crystal & case & method & remark & reaction threshold energy from thermochemistry at 0 K [eV] \\
\hline
the gas-phase ion-pair formation e⁻ + InMe3(SMe2) → InMe2(SMe2)⁺ + CH3⁻ + e⁻ & - & B2GP-PLYP-D3(BJ)//ωB97X-D3(BJ) & not checked against measurements & 7.78 \\
gas-phase dissociative electron attachment e⁻ + tBuF → CH3CFCH3⁻ + CH3 & parent molecule: tert-butyl fluoride & CCSD(T)//ωB97X-D3(BJ) & not checked against measurements & 3.66 \\
gas-phase electron-impact dissociative ionization ZrF₄(C₂H₄) + e⁻ → F⁺ + ZrF₃(C₂H₄) + 2e⁻ & - & ωB97M-V//ωB97X-D3(BJ) & not checked against measurements & 23.46 \\
the gas-phase dissociative ionization e⁻ + BMe(OH2) → B(OH2)⁺ + CH3 + 2 e⁻ & - & B2GP-PLYP-D3(BJ)//ωB97X-D3(BJ) & not checked against measurements & 10.12 \\
formation of the CF₃⁺/PH⁻ ion pair in electron collisions with free PH(CF₃) molecules & - & PBE0-D3(BJ)//ωB97X-D3(BJ) & not checked against measurements & 10.88 \\
the gas-phase ion-pair formation e⁻ + ZrOBr2 → ZrOBr⁺ + Br⁻ + e⁻ & - & ωB97M-V//ωB97X-D3(BJ) & not checked against measurements & 8.27 \\
the gas-phase dissociative ionization e⁻ + Ta(GeH3)Cl4 → Ta(GeH3)Cl3 + Cl⁺ + 2 e⁻ & - & r2SCAN-D4//ωB97X-D3(BJ) & not checked against measurements & 17.01 \\
gas-phase electron-impact dissociative ionization InHBr₂ + e⁻ → H⁺ + InBr₂ + 2e⁻ & - & B2GP-PLYP-D3(BJ)//ωB97X-D3(BJ) & not checked against measurements & 16.23 \\
electron-impact fragmentation of WClBr₂ gas into the cation WBr₂⁺ and the atomic anion Cl⁻ & - & CCSD(T)//ωB97X-D3(BJ) & not checked against measurements & 8.67 \\
gas-phase electron-impact dissociative ionization MoSCl₄ + e⁻ → S⁺ + MoCl₄ + 2e⁻ & - & PBE0-D3(BJ)//ωB97X-D3(BJ) & not checked against measurements & 13.10 \\
the gas-phase dissociative electron attachment e⁻ + GaCl2(OH2) → GaCl(OH2) + Cl⁻ & - & CCSD(T)//ωB97X-D3(BJ) & not checked against measurements & -1.25 \\
gas-phase dissociative ionization e⁻ + nPr → C2H5⁺ + CH2 + 2 e⁻ & parent molecule: propyl radical & r2SCAN-D4//ωB97X-D3(BJ) & not checked against measurements & 12.22 \\
gas-phase dissociative ionization e⁻ + Mo(EtCp)(CO)2(NO) → Mo(CO)2(NO)⁺ + EtCp + 2 e⁻ & - & r2SCAN-D4//ωB97X-D3(BJ) & not checked against measurements & 11.69 \\
gas-phase electron-impact dissociative ionization CH₂(SiH₃)₂ + e⁻ → SiH₃⁺ + CH₂SiH₃ + 2e⁻ & parent molecule: 1,3-disilapropane & CCSD(T)//ωB97X-D3(BJ) & not checked against measurements & 11.80 \\
gas-phase DEA reaction NbF₂Cl₂ + e⁻ → NbF₂Cl + Cl⁻ & - & ωB97M-V//ωB97X-D3(BJ) & not checked against measurements & 0.47 \\
gas-phase DEA reaction CFI₂ + e⁻ → CI₂ + F⁻ & - & ωB97M-V//ωB97X-D3(BJ) & not checked against measurements & 1.04 \\
formation of the CO⁺/MnH(CO)₂⁻ ion pair in electron collisions with free MnH(CO)₃ molecules & - & r2SCAN-D4//ωB97X-D3(BJ) & not checked against measurements; a ground state's spin is unsure & 13.71 \\
gas-phase ion-pair formation e⁻ + SiH3(nBu) → SiH3⁻ + nBu⁺ (rearranged) + e⁻ & - & r2SCAN-D4//ωB97X-D3(BJ) & not checked against measurements & 9.10 \\
gas-phase DEA reaction WSCl + e⁻ → WS⁻ + Cl & - & CCSD(T)//ωB97X-D3(BJ) & not checked against measurements; includes a large, rough spin-orbit shift; a ground state's spin is unsure & 3.05 \\
the gas-phase dissociative electron attachment e⁻ + SH(NEtMe) → SH + NEtMe⁻ & - & B2GP-PLYP-D3(BJ)//ωB97X-D3(BJ) & not checked against measurements & 1.86 \\
electron-impact fragmentation of TaHCl gas into the cation TaCl⁺ and the atomic anion H⁻ & - & ωB97M-V//ωB97X-D3(BJ) & not checked against measurements; a ground state's spin is unsure & 9.62 \\
gas-phase dissociative ionization e⁻ + BMe2(NH2) → BMe2⁺ + NH2 + 2 e⁻ & - & ωB97M-V//ωB97X-D3(BJ) & not checked against measurements & 11.74 \\
gas-phase DEA reaction CH₂BrI + e⁻ → CH₂I + Br⁻ & - & ωB97M-V//ωB97X-D3(BJ) & not checked against measurements & -0.54 \\
gas-phase electron-impact dissociative ionization ZrOBr₂ + e⁻ → Br⁺ + ZrOBr + 2e⁻ & - & PBE0-D3(BJ)//ωB97X-D3(BJ) & not checked against measurements & 16.12 \\
the gas-phase dissociative ionization e⁻ + CF3COMe → CF3C(O)CH2 + H⁺ + 2 e⁻ & parent molecule: 1,1,1-trifluoroacetone & r2SCAN-D4//ωB97X-D3(BJ) & - & 17.44 \\
electron-impact fragmentation of InBr₂I gas into the cation InBrI⁺ and the atomic anion Br⁻ & - & PBE0-D3(BJ)//ωB97X-D3(BJ) & not checked against measurements & 7.44 \\
dissociative electron attachment to gas-phase GeH₃(NiPr₂) producing GeH₃⁻ and NiPr₂ & - & r2SCAN-D4//ωB97X-D3(BJ) & not checked against measurements & 1.04 \\
gas-phase dissociative electron attachment e⁻ + Sn(OH)(Me-amd) → Sn(OH)⁻ + Me-amd & Me-amd: N,N'-dimethylacetamidinato & ωB97M-V//ωB97X-D3(BJ) & not checked against measurements & 2.69 \\
gas-phase dissociative electron attachment e⁻ + V(O)Me3 → V(O)Me2⁻ + CH3 & - & ωB97M-V//ωB97X-D3(BJ) & not checked against measurements; unsure, as CCSD(T) disagrees & 0.66 \\
the gas-phase ion-pair formation e⁻ + HfCpCl2 → HfCpCl⁺ + Cl⁻ + e⁻ & - & CCSD(T)//ωB97X-D3(BJ) & not checked against measurements & 8.24 \\
the gas-phase dissociative ionization e⁻ + SnCl2(OH2) → SnCl(OH2)⁺ + Cl + 2 e⁻ & - & ωB97M-V//ωB97X-D3(BJ) & not checked against measurements & 10.46 \\
dissociative electron attachment to gas-phase ZrF(OH) producing ZrF⁻ and OH & - & B2GP-PLYP-D3(BJ)//ωB97X-D3(BJ) & not checked against measurements; a ground state's spin is unsure; spin-contaminated & 4.83 \\